DFT results

La5NaSe8 [#82]; HSE06 hybrid DFT; calculated Eg^dir 2.40 eV; calculated band gap including spin-orbit coupling 2.23 eV; calculated lowest direct bandgap including spin-orbit interaction 2.23 eV
Rh6LaGe4 [#187]; r2SCAN meta-GGA; spectral reflectance R(λ) at 450 nm 52 %; spectral reflectance R(λ) at 550 nm 51 %; spectral reflectance R(λ) at 633 nm 55 %; spectral reflectance R(λ) at 650 nm 56 %
In4Pt2LaSr [#38]; r2SCAN meta-GGA; ωp 3.60 eV; rms Fermi velocity ⟨v_F²⟩^(1/2) 4.53 ×10⁵ m/s; ρλ 19.3 ×10⁻¹⁶ Ω m²; minimum plasma frequency 3.47 eV; maximum plasma frequency 3.78 eV; resistivity scaling figure of merit ρλ for the best axis 18.5 ×10⁻¹⁶ Ω m²
CoAl3 [P63/mmc]; r2SCAN meta-GGA; ΔEf -0.4 eV/atom; vs experimental value: CoAl3 (phase not stated): formation enthalpy -36.4 kcal/mol (298 K)
ZnCu2La2 [#15]; r2SCAN meta-GGA; imaginary part of the interband dielectric function at 0.5 eV 93; imaginary part of the interband dielectric function at 0.75 eV 65; imaginary part of the interband dielectric function at 1 eV 53; imaginary part of the interband dielectric function at 1.25 eV 44; imaginary part of the interband dielectric function at 1.5 eV 31; imaginary part of the interband dielectric function at 2 eV 17
AlAg2BaTe4 [#121]; r²SCAN+rVV10; calculated bandgap 0.0 eV
C16H12BF4FeNO2 [#2]; r²SCAN+rVV10; calculated Eg^dir 2.79 eV
CoFe4 [#166]; r2SCAN meta-GGA; spectral reflectance R(λ) at 450 nm 50 %; spectral reflectance R(λ) at 550 nm 54 %; spectral reflectance R(λ) at 633 nm 56 %; spectral reflectance R(λ) at 650 nm 57 %
LiPF [P-3m1]; r²SCAN+rVV10; energy separation ΔE to the next valence band 0.64 eV
MgLa4Si3O13 [#173]; r2SCAN meta-GGA; electron effective mass mn* (density of states) 0.93 m_0; effective density of states for electrons at T = 300 K 2.2e+19 cm⁻³; gap to the next-higher conduction band 0.21 eV; hole effective mass mh* 6.2 m_0; m*_DOS,h 9.1 m_0; Nv at 300 K 6.9e+20 cm⁻³
TaV6Ru5 [Immm]; r2SCAN meta-GGA; ρ × λ (worst axis) 11.1 ×10⁻¹⁶ Ω m²; charge-current spin polarization Pj 14 %
C2H14F2Fe2N2O10S2 [#2]; r²SCAN+U+rVV10; spacing between the uppermost valence band and the next one of like spin 1.33 eV; absolute energy difference between the majority- and minority-spin VBMs 0.03 eV
AgCd3Hf3F20 [P63/m]; r2SCAN meta-GGA; number of electrons in occupied 2p states per F atom 5.6; centre of gravity of the occupied F 2p states with respect to the top of the valence band -2.75 eV
Ba5As2OSe [#36]; r²SCAN+rVV10; electron effective mass along [100] 0.24 m_0; effective mass of electrons along the crystallographic c axis 0.27 m_0; effective electron mass in the b direction 1.6 m_0
Ta2Co3Au2 [R-3m]; r2SCAN meta-GGA; number of electrons in occupied 5d states per Ta atom 4.1; barycentre of the filled part of the Ta 5d band referenced to the Fermi energy -2.77 eV; number of electrons in occupied 3d states per Co atom 7.8; barycentre of the filled part of the Co 3d band referenced to the Fermi energy -2.23 eV; number of electrons in occupied 5d states per Au atom 9.6; barycentre of the filled part of the Au 5d band referenced to the Fermi energy -4.91 eV
PrPdSi [P21/c]; r2SCAN meta-GGA; second-order elastic constant C11 154 GPa; second-order elastic constant C12 71.8 GPa; second-order elastic constant C13 71.3 GPa; second-order elastic constant C22 153 GPa; second-order elastic constant C23 78.4 GPa; second-order elastic constant C33 169 GPa
Zr2Ta3Ir [P63/mmc]; r2SCAN meta-GGA; lightness (L*) 82; color coordinate a* 0.00; yellowness (b*) 7; CIE 1976 a,b chroma 7
InTlK2Br4 [#10]; r²SCAN+rVV10 shifted to the HSE06 gap; E_onset (direct absorption, α = 1/μm) 3.68 eV; calculated absorption onset relative to the band gap 0.14 eV; E_onset (direct absorption, α = 10/μm) 4.18 eV; absorption coefficient at 589 nm from direct transitions 0.00 per μm; ideal solar conversion efficiency of a 0.5 micron thick PV cell without phonon-assisted absorption 0.7 %
CoCa5O6 [#12]; r²SCAN+U; magnetisation μ0M 0.22 T
Mg4Ru [I4/m]; r2SCAN meta-GGA; ρ × λ (worst axis) 20.1 ×10⁻¹⁶ Ω m²
ZnAu8Ge2 [#12]; r2SCAN meta-GGA; imaginary part of the interband dielectric function at 3 eV 8.5; imaginary part of the interband dielectric function at 5 eV 5.0
NpCd2MgO6 [#14]; r²SCAN+U; distance between the nearest neptunium and oxygen atoms 2.05 Å; distance between the nearest magnesium and oxygen atoms 2.08 Å; distance between the nearest cadmium and oxygen atoms 2.25 Å
Ca2CrHfO6 [P21/c]; r²SCAN+U; second-order elastic constant C44 108 GPa; second-order elastic constant C55 94.6 GPa; second-order elastic constant C66 113 GPa; second-order elastic constant C15 5.3 GPa; second-order elastic constant C25 5.3 GPa; second-order elastic constant C35 -6.8 GPa
Ni2BiTe3 [#12]; r²SCAN+rVV10; number of electrons in occupied 5s states per Te atom 1.9; barycentre of the filled part of the Te 5s band referenced to the Fermi energy -11.80 eV; number of electrons in occupied 5p states per Te atom 4.2; barycentre of the filled part of the Te 5p band referenced to the Fermi energy -3.58 eV
La3GaTe6 [Cmc21]; r²SCAN+rVV10; distance between the nearest gallium and tellurium atoms 2.62 Å; distance between the nearest lanthanum and tellurium atoms 3.14 Å
Zn6AgNb [#123]; r2SCAN meta-GGA; spectral reflectance R(λ) at 450 nm 52 %; spectral reflectance R(λ) at 550 nm 52 %; spectral reflectance R(λ) at 633 nm 50 %; spectral reflectance R(λ) at 650 nm 50 %
NbP4O12 [#15]; HSE06 hybrid DFT; calculated Eg^dir 2.37 eV
AuCuF6 [#14]; r2SCAN meta-GGA; Cu spin moment magnitude (with SOC) 0.92 μB; Au spin moment magnitude (with SOC) 0.66 μB; total spin magnetization with SOC 0.07 μB per formula unit
CoFe2Se4 [C2/m]; r2SCAN meta-GGA; ΔEf -0.3 eV/atom
Ta4Mn11O21 [#165]; r²SCAN+U; K/G 3.01; longitudinal acoustic velocity 5.85 km s⁻¹; shear wave velocity 2.81 km s⁻¹; average sound speed v_avg 3.16 km s⁻¹; Debye temp. 413 K; minimum lattice thermal conductivity 1.2 W/m-K
CuNi3Ca2 [#166]; r2SCAN meta-GGA; calcium electric field gradient (Vzz) -0.14 ×10²¹ V/m²; EFG asymmetry (Ca) 0.00; Ca quadrupolar coupling constant CQ (absolute value) 0.137 MHz; highest zero-field quadrupole resonance frequency of the Ca nuclei 0.029 MHz; nickel electric field gradient (Vzz) -2.67 ×10²¹ V/m²; EFG asymmetry (Ni) 0.19
NpRhCd2O8 [#65]; r²SCAN shifted to the HSE06 gap; long-wavelength refractive index 2.58; ε_inf 6.66; index of refraction n for 589 nm light 2.99; static electronic birefringence 0.741; birefringence at a wavelength of 589 nm 1.153; E_onset (direct absorption, α = 1/μm) 2.12 eV